DFT results

the reaction Rh(EtCp)(cod)* → Rh(cod)* + (EtCp)* on Rh(211) precovered with 7.9 O per nm² (1.78 nm² cell, cod: 1,5-cyclooctadiene) was studied in harmonic transition-state theory on r2SCAN+rVV10//rev-vdW-DF2 (remark: the same calculation in rev-vdW-DF2 missed its lab check on clean surfaces' barriers; the slab's lower magnetic state isn't used; may be too fast, as any rise to the separated fragments isn't counted), where its log10(k1/s⁻¹), forward step, T = 200 °C equals 3.2, its log10(k1/s⁻¹), forward step, T = 300 °C equals 4.9 and its log10(k1/s⁻¹), forward step, T = 400 °C equals 6.1.

Within harmonic transition-state theory on r2SCAN+rVV10//rev-vdW-DF2, α-H elimination from adsorbed CpRu(CO)2(C2H5) to CpRu(CO)2(CHCH3)* + H* on Ru(0001) precovered with 7.5 NH/nm² (1.59 nm² of surface per periodic cell) (remark: the same calculation in rev-vdW-DF2 missed its lab check on clean surfaces' barriers; the layer has a lower arrangement that the search missed; only an estimate, as no saddle converged; may be too fast, as any rise to the separated fragments isn't counted) is found to have a log10(k1/s⁻¹), forward step, T = 200 °C of 8.1, a log10(k1/s⁻¹), forward step, T = 300 °C of 8.9, a log10(k1/s⁻¹), forward step, T = 400 °C of 9.5 and a log10 of the reactive sticking coefficient at 300 °C, neglecting site blocking by the layer of 0.0.

*CCCHCHO → *CCCHCO + *H over Ir(100) was studied in harmonic transition-state theory on r2SCAN+rVV10//rev-vdW-DF2 (remark: the same calculation in rev-vdW-DF2 missed its lab check on barriers), where its log10(k1/s⁻¹), forward step, T = 200 °C equals 7.8, its log10(k1/s⁻¹), forward step, T = 300 °C equals 8.9, its log10(k1/s⁻¹), forward step, T = 400 °C equals 9.6 and its log10 of the site-normalized backward rate constant in s⁻¹ at unit coverages, 300 °C equals 4.4.

the reaction Mo(CH2CHCH2)Cp(CO)2* → Mo(CH2CHCH2)Cp(CO)* + CO* on Mo(110) precovered with 4.6 O per nm² (1.75 nm² of surface per periodic cell) was studied in harmonic transition-state theory on optB88-vdW//rev-vdW-DF2 (remark: the same calculation in rev-vdW-DF2 missed its lab check on clean surfaces' barriers; may be too fast, as any rise to the separated fragments isn't counted), where its log10(k1/s⁻¹), forward step, T = 200 °C equals 8.9, its log10(k1/s⁻¹), forward step, T = 300 °C equals 9.6 and its log10(k1/s⁻¹), forward step, T = 400 °C equals 10.1.